First-principles data

## PbSi2O6 [P-31m]
G₀W₀@r2SCAN results
calculated direct–fundamental quasiparticle gap difference (G₀W₀, electron–hole interaction neglected): 0.19 eV

## LiBO2 (lithium metaborate) [Cmc21]
G₀W₀@r2SCAN results
calculated direct–fundamental quasiparticle gap difference (G₀W₀, electron–hole interaction neglected): 0.00 eV

## SnGa2ZnN4 [I-42m]
G₀W₀@r2SCAN results
calculated direct–fundamental quasiparticle gap difference (G₀W₀, electron–hole interaction neglected): 0.00 eV

## AlGa2P3 [P3m1]
G₀W₀@r2SCAN results
calculated direct–fundamental quasiparticle gap difference (G₀W₀, electron–hole interaction neglected): 0.52 eV